Computed values

Crystal	Symmetry	Method	Result
La2Ir2Te	P63/mmc, #194	r2SCAN+rVV10	Te 5s PDOS per atom integrated over occupied states 1.7; normalized first moment of the occupied Te 5s projected density of states about EF -11.22 eV; Te 5p PDOS per atom integrated over occupied states 4.6; normalized first moment of the occupied Te 5p projected density of states about EF -2.83 eV
Ra2Cu2PuSe5	C2/m, #12	r2SCAN+rVV10	Cu 3d PDOS per atom integrated over occupied states 9.7; Cu 3d-band center vs. VBM (occupied states) -2.05 eV; Pu 6d PDOS per atom integrated over occupied states 2.4; Pu 5f PDOS per atom integrated over occupied states 5.2; Pu 5f-band center vs. VBM (occupied states) -1.49 eV; Se 4p PDOS per atom integrated over occupied states 4.9
In2Ga5Sn2	C2/m	r²SCAN	Ga 4p PDOS per atom integrated over occupied states 1.9; normalized first moment of the occupied Ga 4p projected density of states about EF -3.92 eV; Sn 5s PDOS per atom integrated over occupied states 1.5; normalized first moment of the occupied Sn 5s projected density of states about EF -6.52 eV; Sn 5p PDOS per atom integrated over occupied states 2.2; normalized first moment of the occupied Sn 5p projected density of states about EF -3.20 eV
Pu3MgAu4	Pmmm, #47	r²SCAN	Pu 6d PDOS per atom integrated over occupied states 2.4; normalized first moment of the occupied Pu 6d projected density of states about EF -2.85 eV; Pu 5f PDOS per atom integrated over occupied states 5.5; normalized first moment of the occupied Pu 5f projected density of states about EF -0.91 eV; Au 5d PDOS per atom integrated over occupied states 9.6; normalized first moment of the occupied Au 5d projected density of states about EF -4.99 eV
Co2Ga2Sn	P-3m1, #164	r²SCAN	Co 3d PDOS per atom integrated over occupied states 8.0; normalized first moment of the occupied Co 3d projected density of states about EF -1.59 eV; Ga 4s PDOS per atom integrated over occupied states 1.1; normalized first moment of the occupied Ga 4s projected density of states about EF -6.82 eV; Ga 4p PDOS per atom integrated over occupied states 2.2; normalized first moment of the occupied Ga 4p projected density of states about EF -3.88 eV
Ba3Bi2ZnO9	P-3m1, #164	r²SCAN	Zn 3d PDOS per atom integrated over occupied states 9.9; normalized first moment of the occupied Zn 3d projected density of states about EF -4.37 eV; O 2p PDOS per atom integrated over occupied states 5.2; normalized first moment of the occupied O 2p projected density of states about EF -1.68 eV
C3H4LiN7O	P-1, #2	r2SCAN+rVV10	H 1s PDOS per atom integrated over occupied states 0.5; H 1s-band center vs. VBM (occupied states) -6.79 eV
Sc3Sb2Te	P63/mmc, #194	r2SCAN+rVV10	Te 5s PDOS per atom integrated over occupied states 1.7; normalized first moment of the occupied Te 5s projected density of states about EF -12.45 eV; Te 5p PDOS per atom integrated over occupied states 4.7; normalized first moment of the occupied Te 5p projected density of states about EF -4.11 eV
Cs3AsO3	P213, #198	r2SCAN+rVV10	O 2p PDOS per atom integrated over occupied states 5.2; O 2p-band center vs. VBM (occupied states) -2.12 eV
Ag4SO4	I-42m, #121	r²SCAN	Ag 4d PDOS per atom integrated over occupied states 9.9; normalized first moment of the occupied Ag 4d projected density of states about EF -3.92 eV; S 3p PDOS per atom integrated over occupied states 1.2; normalized first moment of the occupied S 3p projected density of states about EF -8.80 eV; O 2p PDOS per atom integrated over occupied states 4.9; normalized first moment of the occupied O 2p projected density of states about EF -5.60 eV
Sr5Al5Sb	P-6m2, #187	r²SCAN	Al 3p PDOS per atom integrated over occupied states 2.7; normalized first moment of the occupied Al 3p projected density of states about EF -2.45 eV; Sb 5s PDOS per atom integrated over occupied states 1.8; normalized first moment of the occupied Sb 5s projected density of states about EF -9.34 eV; Sb 5p PDOS per atom integrated over occupied states 4.8; normalized first moment of the occupied Sb 5p projected density of states about EF -2.50 eV
Sc3PtAg2	Cmmm	r²SCAN	Sc 3d PDOS per atom integrated over occupied states 1.8; normalized first moment of the occupied Sc 3d projected density of states about EF -2.18 eV; Pt 5d PDOS per atom integrated over occupied states 9.0; normalized first moment of the occupied Pt 5d projected density of states about EF -3.78 eV; Ag 4d PDOS per atom integrated over occupied states 9.7; normalized first moment of the occupied Ag 4d projected density of states about EF -5.41 eV
Ba2Au3ZnGe4	P-4m2, #115	r²SCAN	Ba 5p PDOS per atom integrated over occupied states 6.0; normalized first moment of the occupied Ba 5p projected density of states about EF -13.41 eV; Au 5d PDOS per atom integrated over occupied states 9.6; normalized first moment of the occupied Au 5d projected density of states about EF -5.00 eV; Zn 3d PDOS per atom integrated over occupied states 10; normalized first moment of the occupied Zn 3d projected density of states about EF -7.37 eV
CdThV2O8	I-4m2, #119	r²SCAN	V 3d PDOS per atom integrated over occupied states 2.9; V 3d-band center vs. VBM (occupied states) -2.83 eV; O 2p PDOS per atom integrated over occupied states 4.8; O 2p-band center vs. VBM (occupied states) -1.81 eV
Hf4ZrN4	I4/m	r²SCAN	Hf 5d PDOS per atom integrated over occupied states 2.5; normalized first moment of the occupied Hf 5d projected density of states about EF -3.96 eV; Zr 4d PDOS per atom integrated over occupied states 2.9; normalized first moment of the occupied Zr 4d projected density of states about EF -2.58 eV; N 2p PDOS per atom integrated over occupied states 4.1; normalized first moment of the occupied N 2p projected density of states about EF -5.65 eV
HfNb2Al	P21/m, #11	r²SCAN	Hf 5d PDOS per atom integrated over occupied states 3.0; normalized first moment of the occupied Hf 5d projected density of states about EF -1.63 eV; Nb 4d PDOS per atom integrated over occupied states 4.3; normalized first moment of the occupied Nb 4d projected density of states about EF -1.83 eV; Al 3p PDOS per atom integrated over occupied states 2.3; normalized first moment of the occupied Al 3p projected density of states about EF -2.32 eV